According to HISS, the (11-20) surface of Ga5PAs3Sb [R3m] (4.0 Å film) has an E_vac − E_CBM of 3.49 eV.
According to r²SCAN, the CaF2-type uranium dinitride(111) surface (9.0 Å slab) has an E_vac − E_CBM of 4.63 eV.
At the r²SCAN level, the GePb4Te5(100) surface [I4] (15.0 Å slab) shows an E_vac − E_CBM of 3.64 eV.
According to r²SCAN, a two-dimensional (2D) nanosheet of PdPt3S8 [R-3m] (number of layers: 2) has an E_vac − E_CBM of 5.29 eV.
According to HISS, the tysonite-type bismuth(III) fluoride(0001) surface (10.7 Å slab) has an E_vac − E_CBM of 2.93 eV.
At the HSE06 level, the Hg2MgSe5Zn2(100) surface [I-4m2] (6.2 Å slab) shows an E_vac − E_CBM of 3.93 eV.
At the r²SCAN level, the M-yttrium orthotantalate(110) surface [C2/c] (4.7 Å slab) shows an E_vac − E_CBM of 1.51 eV.
At the WC level, the (001) surface of AlSiP3 [Pnma] (12.1 Å film) shows an E_vac − E_CBM of 4.56 eV.
According to HSEsol, a two-dimensional (2D) nanosheet of Hf3S5Se3Ti [Cm] (thickness 1 layer) (remark: doubtful) has an E_vac − E_CBM of 5.25 eV.
According to r²SCAN, the La2STe2(010) surface [Cmc2_1] (8.8 Å slab) has an E_vac − E_CBM of 2.45 eV.
At the HSE06 level, a slab cut parallel to the (11-20) plane of Cl6CsRe (~14 Å thick, indexed on the ordered crystal's axes, outermost Cl replaced by F) shows an E_vac − E_CBM of 6.30 eV.
At the r2SCAN+D3(BJ) level, a two-dimensional (2D) nanosheet of HfS5Se3Sn3 [Pm] (thickness 1 layer) shows an E_vac − E_CBM of 5.70 eV.